DFT results

When the gas-phase dissociative ionization e⁻ + WOBr2 → WBr2⁺ + O + 2 e⁻ is calculated with r2SCAN-D4//ωB97X-D3(BJ) (remark: not checked against measurements; a ground state's spin is unsure), the thermochemical threshold E_th(0 K) is 15.58 eV. We ran PBE0-D3(BJ)//ωB97X-D3(BJ) on the gas-phase dissociative electron attachment e⁻ + TaHF2 → TaHF⁻ + F (remark: not checked against measurements; a ground state's spin is unsure) and found that its thermochemical threshold E_th(0 K) is 5.85 eV. When the gas-phase dissociative electron attachment e⁻ + SiHMe2Cl → SiMe2Cl + H⁻ is calculated with CCSD(T)//ωB97X-D3(BJ) (remark: not checked against measurements), the thermochemical threshold E_th(0 K) is 3.26 eV. When the formation of the NbO(OH)⁺/OH⁻ ion pair in electron collisions with free NbO(OH)2 molecules is calculated with ωB97M-V//ωB97X-D3(BJ) (remark: not checked against measurements), the thermochemical threshold E_th(0 K) is 10.92 eV. We ran r2SCAN-D4//ωB97X-D3(BJ) on the dissociation of an isolated BH3(CO) molecule into BH2(CO) and H⁻ upon capture of a free electron (remark: not checked against measurements) and found that its thermochemical threshold E_th(0 K) is 2.48 eV. We ran ωB97M-V//ωB97X-D3(BJ) on the dissociation of an isolated PO2I molecule into PO2 and I⁻ upon capture of a free electron (remark: not checked against measurements) and found that its thermochemical threshold E_th(0 K) is -0.82 eV. When the gas-phase dissociative ionization e⁻ + Rh(MeCp)(CO) → Rh(CO) + MeCp⁺ + 2 e⁻ is calculated with B2GP-PLYP-D3(BJ)//ωB97X-D3(BJ) (remark: not checked against measurements; a ground state's spin is unsure), the thermochemical threshold E_th(0 K) is 11.10 eV. When the gas-phase dissociative ionization e⁻ + GeMe3(OAc) → GeMe2(OAc)⁺ + CH3 + 2 e⁻ is calculated with PBE0-D3(BJ)//ωB97X-D3(BJ) (remark: not checked against measurements), the thermochemical threshold E_th(0 K) is 9.04 eV. When the dissociation of an isolated SFBr molecule into SBr and F⁻ upon capture of a free electron is calculated with ωB97M-V//ωB97X-D3(BJ) (remark: not checked against measurements), the thermochemical threshold E_th(0 K) is 0.17 eV. We ran B2GP-PLYP-D3(BJ)//ωB97X-D3(BJ) on the Cl-loss channel forming YClI⁻ in DEA to gaseous YCl2I (remark: not checked against measurements) and found that its thermochemical threshold E_th(0 K) is 3.59 eV. We ran B2GP-PLYP-D3(BJ)//ωB97X-D3(BJ) on the dissociation of an isolated ZrBr2 molecule into ZrBr and Br⁻ upon capture of a free electron (remark: not checked against measurements; a ground state's spin is unsure) and found that its thermochemical threshold E_th(0 K) is 1.57 eV. When the gas-phase dissociative electron attachment e⁻ + Hf(NMe2)2(OH) → Hf(NMe2)2⁻ + OH is calculated with r2SCAN-D4//ωB97X-D3(BJ) (remark: not checked against measurements), the thermochemical threshold E_th(0 K) is 5.47 eV. We ran ωB97M-V//ωB97X-D3(BJ) on the gas-phase dissociative ionization e⁻ + MoO2Cl(NMe2) → MoO2Cl⁺ + NMe2 + 2 e⁻ (remark: not checked against measurements) and found that its thermochemical threshold E_th(0 K) is 12.98 eV. When the gas-phase ion-pair formation e⁻ + TaCl3(OMe) → TaCl3⁻ + OCH3⁺ (rearranged) + e⁻ is calculated with r2SCAN-D4//ωB97X-D3(BJ) (remark: not checked against measurements; a ground state's spin is unsure), the thermochemical threshold E_th(0 K) is 10.58 eV. When dissociative electron attachment to gas-phase B(CF3)Cl2 forming CF3⁻ and BCl2 is calculated with CCSD(T)//ωB97X-D3(BJ) (remark: not checked against measurements), the thermochemical threshold E_th(0 K) is 2.54 eV. We ran CCSD(T)//ωB97X-D3(BJ) on the reaction AlH2F(g) + e⁻ → AlH2⁺(g) + F⁻(g) + e⁻ (remark: not checked against measurements) and found that its thermochemical threshold E_th(0 K) is 10.60 eV. We ran PBE0-D3(BJ)//ωB97X-D3(BJ) on the gas-phase dissociative ionization e⁻ + SiMe2(NEt2) → SiMe2⁺ + NEt2 + 2 e⁻ (remark: not checked against measurements) and found that its thermochemical threshold E_th(0 K) is 10.49 eV. We ran PBE0-D3(BJ)//ωB97X-D3(BJ) on the gas-phase dissociative ionization e⁻ + InMe2(OSiMe3) → InMe2 + OSiMe3⁺ (rearranged) + 2 e⁻ (remark: not checked against measurements) and found that its thermochemical threshold E_th(0 K) is 10.06 eV. When dissociative ionization of gaseous V(O)H2 into VH2 + O⁺ + 2 e⁻ by electron impact is calculated with r2SCAN-D4//ωB97X-D3(BJ) (remark: not checked against measurements), the thermochemical threshold E_th(0 K) is 20.32 eV. When the gas-phase dissociative ionization e⁻ + Zn(acac) → Zn⁺ + acac + 2 e⁻ (acac: acetylacetonato) is calculated with B2GP-PLYP-D3(BJ)//ωB97X-D3(BJ) (remark: not checked against measurements), the thermochemical threshold E_th(0 K) is 11.10 eV. When the gas-phase DEA channel Mo(NH2)4 + e⁻ → Mo(NH2)3⁻ + NH2 is calculated with B2GP-PLYP-D3(BJ)//ωB97X-D3(BJ) (remark: not checked against measurements; spin-contaminated), the thermochemical threshold E_th(0 K) is 2.89 eV. When gas-phase H2O⁺ formation via e⁻ + SnCl4(OH2) → SnCl4 + H2O⁺ + 2e⁻ is calculated with ωB97M-V//ωB97X-D3(BJ) (remark: not checked against measurements), the thermochemical threshold E_th(0 K) is 12.76 eV. When the gas-phase dissociative ionization e⁻ + RuMeCl3 → RuCl3 + CH3⁺ + 2 e⁻ is calculated with CCSD(T)//ωB97X-D3(BJ) (remark: not checked against measurements; some of this molecule's thresholds have a large triples correction; a ground state's spin is unsure), the thermochemical threshold E_th(0 K) is 11.87 eV. We ran PBE0-D3(BJ)//ωB97X-D3(BJ) on the gas-phase dissociative ionization e⁻ + Ga(MeCp)Me2 → Ga(MeCp)Me⁺ + CH3 + 2 e⁻ (remark: not checked against measurements) and found that its thermochemical threshold E_th(0 K) is 8.28 eV. When the gas-phase ion-pair formation e⁻ + HfBr(NMe2) → HfBr⁺ + NMe2⁻ + e⁻ is calculated with r2SCAN-D4//ωB97X-D3(BJ) (remark: not checked against measurements; the spin-orbit correction may lower a closed shell slightly too much), the thermochemical threshold E_th(0 K) is 10.45 eV. When the gas-phase dissociative ionization e⁻ + MnBr(CO)4 → MnBr(CO)3 + CO⁺ + 2 e⁻ is calculated with B2GP-PLYP-D3(BJ)//ωB97X-D3(BJ) (remark: not checked against measurements), the thermochemical threshold E_th(0 K) is 15.30 eV. When dissociative electron ionisation of an isolated ZnHI molecule into ZnH⁺, atomic iodine and 2 outgoing electrons is calculated with r2SCAN-D4//ωB97X-D3(BJ) (remark: not checked against measurements), the thermochemical threshold E_th(0 K) is 11.50 eV. We ran ωB97M-V//ωB97X-D3(BJ) on the gas-phase dissociative ionization e⁻ + PbCl3 → PbCl2 + Cl⁺ + 2 e⁻ (remark: not checked against measurements) and found that its thermochemical threshold E_th(0 K) is 14.06 eV. When the gas-phase dissociative electron attachment e⁻ + AlH2(NMe3) → AlH(NMe3) + H⁻ is calculated with CCSD(T)//ωB97X-D3(BJ) (remark: not checked against measurements), the thermochemical threshold E_th(0 K) is 1.80 eV. When the gas-phase DEA channel AlCl3(C2H4) + e⁻ → AlCl3⁻ + C2H4 is calculated with ωB97M-V//ωB97X-D3(BJ) (remark: not checked against measurements), the thermochemical threshold E_th(0 K) is -0.67 eV. When the gas-phase dissociative ionization e⁻ + Te(NMe2)(OH) → Te(NMe2) + OH⁺ + 2 e⁻ is calculated with CCSD(T)//ωB97X-D3(BJ) (remark: not checked against measurements), the thermochemical threshold E_th(0 K) is 15.72 eV. When gas-phase Si2H5⁺ formation via e⁻ + Si2H5(NiPr2) → NiPr2 + Si2H5⁺ + 2e⁻ (parent molecule: (diisopropylamino)disilane) is calculated with B2GP-PLYP-D3(BJ)//ωB97X-D3(BJ) (remark: not checked against measurements), the thermochemical threshold E_th(0 K) is 11.17 eV.